First-principles data

Sr2In2O2S3 (C2/m) by PBEsol => formation enthalpy -1.66 eV atom⁻¹